Simulation summary

amorphous SiO2 with 4.1 OH per nm², reaction [C4H7O2]* + HfCl4 → Cl* + [C4H7O2]HfCl3 at a full inhibitor layer of butanoic acid (bound by nPrCOOH + OH* → C4H7O2* + H2O; 3.4 per nm²), 1.45 nm² cell, gas at 10 Pa; transition-state theory on ωB97M-V//r2SCAN+rVV10 (remark: not checked against measurements; an unconfirmed saddle; one patch of a glass that a learned potential made; the slab has a lower form; with estimated vibrations); Arrhenius activation energy referenced to the adsorbed state at 250 °C: 1.53 eV; lg(k/s⁻¹) for the reaction starting from the adsorbed state, 250 °C: -1.6; log10 kr (reverse reaction, kr in s⁻¹) at 250 °C: 2.4; log10 of the reactive sticking probability at 250 °C: -2.7
bare ruthenium(0001), reaction C5H7O2* + NH3 → Hacac + NH2* at a full inhibitor layer of acetylacetone (enol) (bound by Hacac → C5H7O2* + ½ H2; 2.5 per nm²), surface cell area 1.57 nm², p = 10 Pa; transition-state theory on r2SCAN+rVV10 (remark: this method missed its lab check on layers' densities and losses; a higher saddle may lie on the way); Arrhenius activation energy referenced to the adsorbed state at 250 °C: 1.36 eV; log10 of the frequency factor for reaction of the adsorbed molecule in s⁻¹ at 250 °C: 13.7; lg(k/s⁻¹) for the reaction starting from the adsorbed state, 250 °C: 0.6; log10 kr (reverse reaction, kr in s⁻¹) at 250 °C: 6.4; log10 of the reactive sticking probability at 250 °C: -9.8
amorphous Si3N4 with surface densities of 4.3 NH2 and 4.3 NH per nm², reaction N-H* + AlMe2(OiPr) → N-AlMe2* + iPrOH (AlMe2(OiPr) = isopropoxodimethylaluminium), surface cell area 1.16 nm², p = 10 Pa; transition-state theory on ωB97M-V//r2SCAN+rVV10 (remark: r2SCAN+rVV10 missed its lab check on sticking probabilities; a lower path may exist; its edge-sharing tetrahedra may be unusually reactive; one patch of a glass that a learned potential made; the slab has a lower form); Arrhenius activation energy referenced to the adsorbed state at 250 °C: 0.70 eV; lg(k/s⁻¹) for the reaction starting from the adsorbed state, 250 °C: 5.7; log10 kr (reverse reaction, kr in s⁻¹) at 250 °C: 9.4; log10 of the reactive sticking probability at 250 °C: 0.0
bare tungsten(110), reaction Mo(MeCp)(CO)2(NO) → O* + C8H7MoNO2* (Mo(MeCp)(CO)2(NO) = dicarbonyl(methylcyclopentadienyl)(nitrosyl)molybdenum) at a full inhibitor layer of acetic acid (bound by AcOH → C2H3O2* + ½ H2; 7.4 per nm²), less one molecule per cell,, surface cell area 1.48 nm², p = 10 Pa; transition-state theory on rev-vdW-DF2//r2SCAN+rVV10 (remark: not checked against measurements; with estimated vibrations); Arrhenius activation energy referenced to the adsorbed state at 250 °C: 1.76 eV; lg(k/s⁻¹) for the reaction starting from the adsorbed state, 250 °C: -8.1; log10 of the reactive sticking probability at 250 °C: -23.0